DFT results

Calculations on LuFe4Al8 [I4/mmm] with r2SCAN yield an ε2^inter(3 eV) of 15 and an ε2^inter(5 eV) of 12.

Calculations on La8AgGa2 [C2/m] with r2SCAN yield an ε2^inter(3 eV) of 9.9 and an ε2^inter(5 eV) of 4.3.

Calculations on ScTaPt4 [C2/m, #12] with r2SCAN yield an ε2^inter(3 eV) of 17 and an ε2^inter(5 eV) of 12.

With r2SCAN, we obtain for Sr3Ni2Al7 [R-3m, #166] an ε2^inter(0.5 eV) of 74, an ε2^inter(0.75 eV) of 46, an ε2^inter(1 eV) of 36, an ε2^inter(1.25 eV) of 25, an ε2^inter(1.5 eV) of 14 and an ε2^inter(2 eV) of 14.

Calculations on hexagonal ZrRuAs with r2SCAN yield an ε2^inter(0.5 eV) of 36, an ε2^inter(0.75 eV) of 33, an ε2^inter(1 eV) of 29, an ε2^inter(1.25 eV) of 26, an ε2^inter(1.5 eV) of 22 and an ε2^inter(2 eV) of 24.

With r2SCAN, we obtain for Cu8Zn [I4/mmm, #139] an ε2^inter(0.5 eV) of 24, an ε2^inter(0.75 eV) of 8.3, an ε2^inter(1 eV) of 4.1, an ε2^inter(1.25 eV) of 2.2, an ε2^inter(1.5 eV) of 1.5 and an ε2^inter(2 eV) of 4.5.

With r2SCAN, we obtain for HoReB4 [Pbam] an ε2^inter(0.5 eV) of 55, an ε2^inter(0.75 eV) of 20, an ε2^inter(1 eV) of 11, an ε2^inter(1.25 eV) of 16, an ε2^inter(1.5 eV) of 17 and an ε2^inter(2 eV) of 15.

Calculations on ZrNi2Al5 [I4/mmm, #139] with r2SCAN yield an ε2^inter(3 eV) of 18 and an ε2^inter(5 eV) of 12.